Computed values

Q: What does r2SCAN meta-GGA give for the (0001) surface of UCr6P4 (space group P-6m2) (ending in UCr3P over Cr3P3)?
A: The work function φ is 3.74 eV.

Task: estimate the r2SCAN meta-GGA result for the (001) surface of Pd5GaAs (space group P4/mmm) (ending in 2 Pd over PdGa).
Answer: work function φ 4.87 eV

Q: What does r2SCAN meta-GGA give for the (0001) surface plane of hexagonal PtY$_2$Si$_3$ (space group P6/mmm) (terminated by 2 Y, with PtSi$_3$ beneath)?
A: The work function φ is 3.72 eV.

Q: What does r2SCAN meta-GGA give for the (111) surface plane of cubic AgCu$_4$Zr (space group F$\bar{4}$3m) (Zr-terminated, with Cu beneath)?
A: The work function φ is 3.93 eV.

Task: estimate the r2SCAN meta-GGA result for the (100) surface plane of orthorhombic PdZrSi (space group Pnma) (Zr-terminated, with Pd beneath).
Answer: work function φ 2.68 eV

Task: estimate the r2SCAN meta-GGA result for the (021) surface plane of orthorhombic Fe$_2$Dy$_3$Si$_3$ (space group Cmcm) (Si-terminated, with Dy, Fe and Dy beneath).
Answer: work function φ 3.39 eV

Q: What does r2SCAN meta-GGA give for the (1 0 1) facet of orthorhombic NdRh₃Si₂ (space group Imma, #74) (top layer Rh, then 2 Si)?
A: The work function φ is 4.40 eV.

Task: estimate the r2SCAN meta-GGA result for the (100) surface plane of orthorhombic Fe$_2$LaAsN (space group Cmcm) (Fe2LaAsN-terminated, with Fe2LaAsN beneath).
Answer: work function φ 3.38 eV

Task: estimate the r2SCAN meta-GGA result for the (110) surface plane of orthorhombic AlSc$_5$ (space group Cmmm) (Sc-terminated, with Sc and Sc beneath).
Answer: work function φ 3.30 eV

Task: estimate the r2SCAN meta-GGA result for the (100) surface plane of triclinic MnSr$_3$N$_4$ (space group P1) (Sr-terminated, with N and Sr beneath).
Answer: work function φ 2.07 eV

Q: What does r2SCAN meta-GGA give for the (001) surface plane of orthorhombic CoCrSi (space group Pnma) (Cr-terminated, with Si beneath)?
A: The work function φ is 4.20 eV.

Q: What does r2SCAN meta-GGA give for the (0001) surface plane of hexagonal TaSi$_2$ (TaSi$_2$-terminated, with TaSi$_2$ beneath)?
A: The work function φ is 4.21 eV.
In experiments on TaSi2 (P6222), the work function is 4.71 eV (298 K).

Q: What does r2SCAN meta-GGA give for the (001) surface plane of orthorhombic GaY$_3$O (space group Cmcm) (terminated by a half layer of O, with Y beneath)?
A: The work function φ is 2.65 eV.

Task: estimate the r2SCAN meta-GGA result for the (001) surface plane of tetragonal Zn$_2$TiMg (space group P4/mmm) (terminated by a half layer of MgTi, with 2 Zn beneath).
Answer: work function φ 3.52 eV

Task: estimate the r2SCAN meta-GGA result for the (10-10) surface of Hf9Mo4Si (space group P63/mmc) (ending in 2 Hf over 2 Hf).
Answer: work function φ 3.38 eV

Task: estimate the r2SCAN meta-GGA result for the (101) surface plane of orthorhombic InZn$_2$Ca (space group Pmma) (terminated by a half layer of Zn, with In beneath).
Answer: work function φ 4.08 eV